Simulation summary

At the DFT-PBEsol level, W<sub>3</sub>VCN<sub>3</sub> in P3m1 shows a lowest ω<sub>opt</sub>(Γ) (< 0 if imaginary) of 92.61 cm-1.
At the hybrid DFT (HSE06) level, AuIrV<sub>3</sub>Nb<sub>3</sub> in R3 shows a compression modulus of 224 GPa.
At the DFT (r2SCAN) level, a neutral Cu interstitial in BaCu2Si in Pmmn (32-atom cell) shows a maximum host-atom displacement Δr<sub>max</sub> of 0.716 angstrom.
At the hybrid DFT (HSE06) level, the Cd<sub>2</sub>SSe (100) surface in Pmmn (t<sub>film</sub> = 5.8 Å) (remark: doubtful: it includes the strain energy of another functional's geometry) shows a γ<sub>surf</sub> of 0.73 J/m2.
According to DFT (r2SCAN), the (100) surface of YNi2Al2 in I4/mmm (3.9 Å film) has a work function φ of 4.06 eV.
According to DFT (r2SCAN), the Pt<sub>3</sub>Co (110) surface in P4/mmm (t<sub>film</sub> = 5.8 Å) has an electronic density of states near the Fermi level (within about 0.2 eV) of 1.049 states/eV per atom, a spin polarization near E<sub>F</sub> of -32.34 % and a largest single-site spin moment (m<sub>max</sub>) of 2.313 μ_B.
According to rMS-RPBEl, Ni5AsTe2 in I4/mmm has an electronic density of states near the Fermi level (within about 0.2 eV) of 0.679 states/eV per atom.
According to MACE-MPA-0 (machine-learned potential), a neutral Rh-on-Ag antisite in RhAg<sub>2</sub>Cl<sub>6</sub> in R-3 (36-site supercell, all Δμ = 0 relative to the elemental phases) (remark: doubtful: it includes the strain energy of another functional's geometry) has an E<sub>form</sub> of -0.93 eV.
According to DFT-PBEsol, TiRb<sub>2</sub>Br<sub>2</sub>Cl<sub>4</sub> in I4/mmm has a v<sub>t</sub> (polycrystal) of 1.458 km s⁻¹ and a θ<sub>D</sub>^el of 158.6 K.
According to PET-MAD-S 1.6 (machine-learned potential), Al<sub>4</sub>ScY<sub>5</sub> in P4/mmm has a lowest ω<sub>opt</sub>(Γ) (< 0 if imaginary) of 60.82 cm-1.
At the DFT-PBEsol level, the AgV<sub>4</sub>S<sub>8</sub> (001) surface in I-4m2 (t<sub>film</sub> = 9.6 Å) shows a work function φ of 5.30 eV.
At the HSE03+SOC level, the full-Heusler Pd<sub>2</sub>MgSb (110) surface (t<sub>film</sub> = 11.4 Å) (remark: doubtful: it includes the strain energy of another functional's geometry) shows a γ<sub>surf</sub> of 0.79 J/m2.